Computed values

compound & symmetry & case & functional & remark & result & experiment \\
\hline
ordered Ga$_{0.25}$Al$_{0.75}$N & Cc, No. 9 & Zn$_{\mathrm{Ga}}$, 1 out of 4 & r²SCAN & - & lattice constant a 10.78 Å; lattice constant b 6.223 Å; lattice constant c 5.405 Å; mean distance from the doped site to its 4 nearest neighbours 2.007 Å; change in volume per atom 0.370 % & - \\
Sn$_{3}$Ge$_{5}$Si$_{4}$ & Pm, No. 6 & B$_{\mathrm{Si}}$ (next to 3 Ge and 1 Si), 25% B doping & r²SCAN & - & lattice constant a 6.949 Å; lattice constant b 3.958 Å; lattice constant c 10.05 Å; mean distance from the doped site to its 4 nearest neighbours 2.197 Å; change in volume per atom -6.395 % & - \\
BeZnTe$_{2}$ & Cm, No. 8 & Cu$_{\mathrm{Zn}}$ (site 2 of 2), 1 out of 8 & r²SCAN & - & lattice constant a 13.77 Å; lattice constant b 4.116 Å; lattice constant c 7.223 Å; mean distance from the doped site to its 4 nearest neighbours 2.561 Å; change in volume per atom -0.974 % & - \\
InGa$_{3}$P$_{3}$Sb & Pmm2, No. 25 & As$_{\mathrm{Sb}}$, 1 out of 4 & r²SCAN & - & lattice constant a 4.003 Å; lattice constant b 8.113 Å; lattice constant c 5.686 Å; mean distance from the doped site to its 4 nearest neighbours 2.539 Å; change in volume per atom -1.405 % & - \\
K$_{2}$AuAgO$_{4}$ & Amm2, No. 38 & - & HSE06 & - & lattice constant a 5.921 Å; lattice constant b 4.369 Å; lattice constant c 12.06 Å & - \\
ordered WSe$_{0.75}$Te$_{1.25}$ & Cm, No. 8 & - & r2SCAN+rVV10 & - & lattice constant a 28.55 Å; lattice constant b 3.454 Å; lattice constant c 5.977 Å; density 9.258 g/cm³; mean distance to the nearest neighbour 2.614 Å; β of the conventional cell 101.5 ° & - \\
Nb3GaC & Cmcm & - & r²SCAN & - & lattice constant a 3.290 Å; lattice constant b 10.73 Å; lattice constant c 8.419 Å; density 8.059 g/cm³; mean distance to the nearest neighbour 2.284 Å; mean distance from Ga to its 8 nearest neighbours 2.714 Å & - \\
Ga$_{5}$Al$_{2}$P$_{4}$Sb$_{3}$ & Cm, No. 8 & S$_{\mathrm{Sb}}$ (site 2 of 3), 1 out of 9 & r²SCAN & - & lattice constant a 7.040 Å; lattice constant b 4.057 Å; lattice constant c 23.36 Å; mean distance from the doped site to its 4 nearest neighbours 2.448 Å; change in volume per atom -1.100 % & - \\
Bi$_{2}$S$_{2}$Se & Immm, No. 71 & As$_{\mathrm{Se}}$, 20% As doping & HSE06 & doubtful: the cells may differ in a second way, such as a distortion that only some of them made, so their differences needn't come from the stated change & lattice constant a 4.173 Å; lattice constant b 5.601 Å; lattice constant c 13.07 Å; mean distance from the doped site to its 4 nearest neighbours 2.980 Å; change in volume per atom 2.029 % & - \\
ordered In$_{0.5}$Al$_{0.5}$P & P$\bar{4}$m2, No. 115 & - & r²SCAN & - & lattice constant a 4.013 Å; lattice constant c 5.688 Å & - \\
open-framework silicon (Si24) & Cmcm, No. 63 & Rh$_{\mathrm{Si}}$ (site 3 of 3), 1 out of 36 & r²SCAN & - & lattice constant a 3.806 Å; lattice constant b 10.70 Å; lattice constant c 12.72 Å; mean distance from the doped site to its 4 nearest neighbours 2.321 Å; change in volume per atom -0.511 % & - \\
MgCuP & P4/nmm & - & HSE06 & - & lattice constant a 3.837 Å; lattice constant c 6.170 Å; density 4.344 g/cm³; mean distance to the nearest neighbour 2.496 Å; shortest distance between two atoms 2.459 Å & - \\
TiW7 & P-4m2 & Ag substituting for Ti, 1 in 4 & r²SCAN & - & lattice constant a 5.057 Å; lattice constant c 5.042 Å; mean distance from the doped site to its 14 nearest neighbours 2.948 Å; change in volume per atom 0.137 % & - \\
Ti$_{3}$Cu$_{4}$Al & Pmm2, No. 25 & Fe$_{\mathrm{Cu}}$ (site 3 of 3), 1 out of 16 & r²SCAN & - & lattice constant a 3.035 Å; lattice constant b 6.170 Å; lattice constant c 5.912 Å; mean distance from the doped site to its 14 nearest neighbours 2.767 Å; change in volume per atom 0.135 % & - \\
Chevrel-phase SrMo$_{6}$Se$_{8}$ & - & Cr$_{\mathrm{Mo}}$, 1 out of 12 & r²SCAN & - & lattice constant a 9.605 Å; lattice constant c 12.10 Å; mean distance from the doped site to its 9 nearest neighbours 2.576 Å; change in volume per atom -0.764 % & - \\
pentatungsten trisilicide & C2/c, No. 15 & - & r²SCAN & - & lattice constant a 10.81 Å; lattice constant b 9.616 Å; lattice constant c 4.943 Å & - \\
Y$_{4}$Zn$_{3}$Sn & R$\bar{3}$m, No. 166 & Cd$_{\mathrm{Sn}}$, 25% Cd doping & r²SCAN & - & lattice constant a 5.102 Å; lattice constant c 25.16 Å; mean distance from the doped site to its 8 nearest neighbours 3.174 Å; change in volume per atom -0.066 % & - \\
ordered SrSi$_{0.25}$Ge$_{0.75}$ & Pmm2, No. 25 & Ga$_{\mathrm{Ge}}$ (site 1 of 3), 1 out of 12 & r²SCAN & - & lattice constant a 4.164 Å; lattice constant b 4.833 Å; lattice constant c 11.38 Å; mean distance from the doped site to its 2 nearest neighbours 2.630 Å; change in volume per atom 0.376 % & - \\
Cu$_{2}$ZnSiS$_{2}$Te$_{2}$ & Fmm2, No. 42 & - & r²SCAN & - & lattice constant a 7.857 Å; lattice constant b 8.048 Å; lattice constant c 11.15 Å; density 5.085 g/cm³; mean distance to the nearest neighbour 2.332 Å; mean distance from Si to its 4 nearest neighbours 2.347 Å & - \\
Ag$_{2}$AlBS$_{4}$ & C2, No. 5 & - & PBEsol & - & lattice constant a 7.741 Å; lattice constant b 9.672 Å; lattice constant c 5.474 Å; density 4.375 g/cm³; mean distance to the nearest neighbour 2.117 Å; mean distance from Ag to its 4 nearest neighbours 2.506 Å & - \\
HgZn5S4Te2 & R3 & - & r²SCAN & - & lattice constant a 6.989 Å; lattice constant c 19.93 Å & - \\
nickel perrhenate & P$\bar{3}$m1, No. 164 & W$_{\mathrm{Re}}$, 1 out of 6 & r2SCAN+rVV10 & - & lattice constant a 5.631 Å; mean distance from the doped site to its 4 nearest neighbours 1.775 Å; change in volume per atom -0.766 % & - \\
CsLiCl2 & P4/nmm & - & r²SCAN & - & lattice constant a 4.909 Å; lattice constant c 9.472 Å & - \\
Al$_{6}$P$_{2}$As$_{3}$Sb & Pm, No. 6 & - & HSE06 & - & lattice constant a 5.679 Å; lattice constant b 4.023 Å; lattice constant c 12.10 Å & - \\
YB & Cmcm & - & r²SCAN & - & lattice constant a 3.567 Å; lattice constant b 12.97 Å; lattice constant c 3.192 Å & - \\
Cu$_{3}$AsSSe$_{3}$ & Cm, No. 8 & - & r²SCAN & - & lattice constant a 7.732 Å; lattice constant b 7.786 Å; lattice constant c 6.669 Å & - \\
PtCoO2 & R-3m & Ga substituting for Pt, 1 in 7 & r²SCAN & - & lattice constant a 2.814 Å; lattice constant c 17.86 Å; mean distance from the doped site to its 2 nearest neighbours 2.021 Å; change in volume per atom -0.153 % & - \\
lutetium oxyselenide & P6$_{3}$/mmc, No. 194 & - & HSE06 & - & lattice constant a 3.749 Å; lattice constant c 13.44 Å; density 9.359 g/cm³; mean distance to the nearest neighbour 2.371 Å; shortest distance between two atoms 2.233 Å & - \\
HfZrBi & Pnma, No. 62 & Mg$_{\mathrm{Bi}}$, 1 out of 8 & r²SCAN & - & lattice constant a 7.636 Å; lattice constant b 3.864 Å; lattice constant c 9.533 Å; mean distance from the doped site to its 9 nearest neighbours 3.034 Å; change in volume per atom -0.276 % & - \\
TaRhCuGa & F$\bar{4}$3m, No. 216 & - & r²SCAN & - & lattice constant a 6.124 Å; density 12.07 g/cm³; mean distance to the nearest neighbour 2.652 Å; shortest distance between two atoms 2.652 Å & - \\
TiTaSi & P31m, No. 157 & As$_{\mathrm{Si}}$ (6-fold site), 1 out of 9 & r²SCAN & - & lattice constant a 6.790 Å; lattice constant c 3.537 Å; mean distance from the doped site to its 6 nearest neighbours 2.487 Å; change in volume per atom 0.326 % & - \\
rock-salt HfN & Fm-3m & - & PBEsol & - & lattice constant a 4.502 Å; density 14.01 g/cm³; mean distance to the nearest neighbour 2.251 Å; mean distance from Hf to its 6 nearest neighbours 2.251 Å & a = 4.54 Å (rock-salt), density = 13.84 g/cm³ (fcc, theoretical density) \\